The (0001) surface of VCrB4 (space group P6/mmm) (slab: large) was studied in learned potential, on a structure that it relaxed and DFT didn't, where its S adsorption energy from a machine-learned potential (geometry optimized with that potential, not DFT) equals -2.91 eV. Within r2SCAN, triclinic Ba₁₂Sm₄Co₅Al₃O₃₀ (space group P1) is found to have a ρ of 6.25 g/cm^3 and a formation energy with respect to competing phases of -4 meV atom⁻¹. Within the study of doping limits (r²SCAN+rVV10, against HSE06's band edges), chalcopyrite copper indium telluride is found to have an E_C − E_F at the n-type doping limit of 0.38 eV and a p-type Fermi level limit above E_v of -0.36 eV. Within G0W0 with spin-orbit coupling, monoclinic Ba₂Hf₃S₈ (space group C2/m) is found to have a calculated electronic band gap of 3.11 eV. orthorhombic CdBeSe₂ (space group Pna2₁) was studied in r2SCAN, where its high-frequency dielectric constant ε_∞ (r2SCAN) equals 6.08. Within HSEsol, monoclinic Ca₇Ag₁₆PdTe₁₆ (space group C2/m) is found to have a ρ of 6.58 g/cm^3 and a formation energy with respect to competing phases of 36 meV atom⁻¹. Within r²SCAN+U, a (111)-oriented double perovskite barium manganese tungstate surface (space group Fm3̄m) is found to have a surface energy per unit area of 1.05 J m⁻². Within HSE06, orthorhombic BaPbTi₂O₆ (space group Amm2) is found to have a calculated electronic band gap of 3.46 eV. Within r2SCAN, orthorhombic Sc₂ZrTi₂N₆ (space group Cmcm) is found to have a mean atomic volume of 10.8 Å³/atom. orthorhombic ZnRuO₄ (space group Cmmm) was studied in r²SCAN, with faces that a learned potential relaxed and DFT didn't, where its energy of formation of a 5 nm nanocrystal based on surface slabs optimised with an ML potential instead of DFT equals -1.017 eV per atom. Within r2SCAN, trigonal FeGaTeO₆ (space group P3̄1c) is found to have a site magnetic moment (max.) of 4.00 Bohr magnetons, a saturation magnetization of 0.00 T and a magnetic energy difference ΔE = E_other − E_FM (lowest-energy other order) of -30 meV per magnetic atom. Within r2SCAN, tetragonal Ni₈Ir (space group I4/mmm) is found to have a bulk elastic modulus of 231 GPa.